When Ta3Mo2VC6 (Pm) is calculated with SevenNet-0 (machine-learned potential) (remark: without LO-TO splitting), the highest optical phonon frequency at Γ is 608 cm-1. When MoTiN2 (P-6m2) is calculated with PET-MAD-S 1.6 (machine-learned potential) (remark: without LO-TO splitting), the highest optical phonon frequency at Γ is 647 cm-1. We ran PBE on Ru2CoAl3 (Pmmm) (remark: without LO-TO splitting) and found that its highest optical phonon frequency at Γ is 376 cm-1. When B3P2N (Cmc21) is calculated with PBEsol (remark: without LO-TO splitting), the highest optical phonon frequency at Γ is 938 cm-1. When LiInO2 (Cmmm) is calculated with SevenNet-l3i5 (machine-learned potential) (remark: without LO-TO splitting), the highest optical phonon frequency at Γ is 528 cm-1. We ran PBE+D3(BJ) on AuCuBr2 (P-4m2) (remark: without LO-TO splitting) and found that its highest optical phonon frequency at Γ is 158 cm-1. When B2NP (R3m) is calculated with PET-OMAD-S (machine-learned potential) (remark: without LO-TO splitting), the highest optical phonon frequency at Γ is 995 cm-1. We ran PET-OMAD-S (machine-learned potential) on ordered InP0.5As0.5 (P-4m2) ((001) biaxial strain, ε = -3%) (remark: without LO-TO splitting) and found that its highest optical phonon frequency at Γ is 310 cm-1.